Calculated properties

Q: What does WC give for orthorhombic SrCu2O3 (Pmmn, orthorhombic)?
A: The D(E) averaged from about 0.4 eV below to about 0.4 eV above EF is 0.310 states/eV per atom.

Task: estimate the PBEsol result for C(Re)× in hexagonal Re2C (P63/mmc, hexagonal) (24 atoms per supercell).
Answer: D(E) averaged from about 0.4 eV below to about 0.4 eV above EF 0.359 states/eV per atom

Task: estimate the r2SCAN result for O(C) in cubic Fe4C (Pm-3m, cubic) (25% O doping).
Answer: D(E) averaged from about 0.4 eV below to about 0.4 eV above EF 0.720 states/eV per atom, near-EF spin polarization -52.19 %, total magnetic moment per cell 39.84 μB and maximum atom-resolved spin moment 3.037 μB

Task: estimate the PBE result for V(Al)× (site 2 of 4) in orthorhombic Nb3Al5 (Pmmm, orthorhombic) (32 atoms per supercell).
Answer: D(E) averaged from about 0.4 eV below to about 0.4 eV above EF 0.497 states/eV per atom

Task: estimate the PBE+D3(BJ) result for Sb(Ta) in trigonal TaWS2Se2 (P3m1, trigonal) (site fraction 1/4).
Answer: D(E) averaged from about 0.4 eV below to about 0.4 eV above EF 0.239 states/eV per atom

Task: estimate the r2SCAN result for cubic BaMg2Tl (Fm-3m, cubic).
Answer: D(E) averaged from about 0.4 eV below to about 0.4 eV above EF 0.387 states/eV per atom

Task: estimate the rVV10 result for As substituting for Te (site 2 of 3) in VMoSTe3 (P3m1) (1 in 12).
Answer: D(E) averaged from about 0.4 eV below to about 0.4 eV above EF 0.408 states/eV per atom, near-EF spin polarization -1.56 %, total magnetic moment per cell 3.022 μB and maximum atom-resolved spin moment 0.818 μB

Task: estimate the PBEsol result for As(S) (next to 2 Mo and 1 Nb) in a sheet of NbMoS4 (4.17% As doping) (remark: doubtful: the average over energy may be far from the value at the Fermi level itself, and can even change the other way).
Answer: D(E) averaged from about 0.4 eV below to about 0.4 eV above EF 0.487 states/eV per atom

Task: estimate the optB88-vdW result for Hf2SSe2Te (P3m1).
Answer: D(E) averaged from about 0.4 eV below to about 0.4 eV above EF 0.142 states/eV per atom

Task: estimate the PBE result for a neutral C vacancy (next to 6 Ta) in ZrTa4C5 (C2/m) (30-atom cell).
Answer: D(E) averaged from about 0.4 eV below to about 0.4 eV above EF 0.306 states/eV per atom

Task: estimate the optB88-vdW result for Mn substituting for Ti in SiTiN2 (R-3m) (1 in 7).
Answer: D(E) averaged from about 0.4 eV below to about 0.4 eV above EF 0.257 states/eV per atom, near-EF spin polarization 10.01 %, total magnetic moment per cell 3.159 μB and maximum atom-resolved spin moment 3.305 μB

Task: estimate the PBEsol result for cubic ordered GaSb0.75P0.25 (P-43m, cubic).
Answer: D(E) averaged from about 0.4 eV below to about 0.4 eV above EF 0.040 states/eV per atom and mixing enthalpy with respect to F-43m GaP and F-43m GaSb 48.33 meV per atom